Simulation summary

r2SCAN+D4 gives the (10-10) surface of MgZn2F6 in P-31m (13.3 Å film) a surface energy σ of 1.0 J/m2.
r2SCAN+SOC gives Pb₅Se₄Te (110) in I4/mmm (d_slab = 12.4 Å) (remark: doubtful: it includes the strain energy of another functional's geometry) a surface energy σ of 0.1 J/m2.
PET-OMat-S (machine-learned potential) gives Al₅Mn (101̄0) in P6̄2m (d_slab = 4.0 Å) a surface energy σ of 1.2 J/m2.
r2SCAN+rVV10 gives NiSe₄V₂ (010) in C2/m (d_slab = 8.3 Å) (remark: doubtful: it includes the strain energy of another functional's geometry) a surface energy σ of 0.8 J/m2.
HISS predicts that the (110) surface of Y4AgZn in P4/mmm (12.5 Å film) (remark: doubtful: it includes the strain energy of another functional's geometry) has a surface energy σ of 1.0 J/m2.
BEEF-vdW predicts that AlCu₂Ni₃ (0001) in P3̄m1 (d_slab = 12.3 Å) (remark: doubtful: it includes the strain energy of another functional's geometry) has a surface energy σ of 1.9 J/m2.
vdW-DF-cx predicts that AsYZr (100) in P4/nmm (d_slab = 8.1 Å) (remark: doubtful: it includes the strain energy of another functional's geometry) has a surface energy σ of 1.7 J/m2.
r²SCAN predicts that K₂LaN₄Re (100) in I4̄ (d_slab = 15.2 Å) has a surface energy σ of 0.3 J/m2.
DFT-LDA gives BeHgS₂ (112̄0) in R3m (d_slab = 7.5 Å) (remark: doubtful: it includes the strain energy of another functional's geometry) a surface energy σ of 0.4 J/m2.
PET-OMat-S (machine-learned potential) predicts that FeGaNbNi (100) in I4̄m2 (d_slab = 3.8 Å) has a surface energy σ of 1.9 J/m2.
GGA-PBEsol gives MgPPd₃ (010) in P2₁/m (d_slab = 5.9 Å) a surface energy σ of 1.2 J/m2.
DFT-LDA gives GaIn₂P₂Sb (010) in Cm (d_slab = 8.4 Å) (remark: doubtful: it includes the strain energy of another functional's geometry) a surface energy σ of 0.6 J/m2.
SG4 predicts that the (001) surface of CaCoGa4 in Pmma (20.3 Å film) (remark: doubtful: it includes the strain energy of another functional's geometry) has a surface energy σ of 1.1 J/m2.
HSE predicts that AuY₂ (001) in Pnma (d_slab = 13.3 Å) (remark: doubtful: it includes the strain energy of another functional's geometry) has a surface energy σ of 1.2 J/m2.
r2SCAN+SOC gives Al₂InNP₂ (100) in I4̄m2 (d_slab = 3.7 Å) a surface energy σ of 0.7 J/m2.
SevenNet-0 (machine-learned potential) gives the (11-20) surface of IrB in P-6m2 (13.6 Å film) a surface energy σ of 1.4 J/m2.
PET-OMAD-S (machine-learned potential) predicts that the (11-20) surface of Hf2AsP in R3m (5.5 Å film) has a surface energy σ of 1.8 J/m2.
r2SCAN+SOC predicts that AuInPd₂Sc₄ (112̄0) in R3̄m (d_slab = 11.8 Å) (remark: doubtful: it includes the strain energy of another functional's geometry) has a surface energy σ of 1.2 J/m2.
DFT-LDA predicts that RuTaTi₄ (110) in C2/m (d_slab = 11.6 Å) (remark: doubtful: it includes the strain energy of another functional's geometry) has a surface energy σ of 2.4 J/m2.
HSE gives Ag₃Mg₄Sn (112̄0) in R3̄m (d_slab = 4.7 Å) (remark: doubtful: it includes the strain energy of another functional's geometry) a surface energy σ of 0.7 J/m2.
HSE gives the (001) surface of Ta2Al in I41/amd (19.4 Å film) (remark: doubtful: it includes the strain energy of another functional's geometry) a surface energy σ of 2.3 J/m2.
WC predicts that Al₃CoNb₂ (101̄0) in P6₃/mmc (d_slab = 8.9 Å) (remark: doubtful: it includes the strain energy of another functional's geometry) has a surface energy σ of 2.2 J/m2.
PET-MAD-S 1.6 (machine-learned potential) predicts that Ag₃Cu₇ (110) in P4/mmm (d_slab = 6.0 Å) has a surface energy σ of 1.4 J/m2.
DFT-LDA predicts that the (100) facet of silver aluminium sulfide (AgAlS₂) in Pna2₁ (d_slab = 6.6 Å) (remark: doubtful: it includes the strain energy of another functional's geometry) has a surface energy σ of 0.3 J/m2.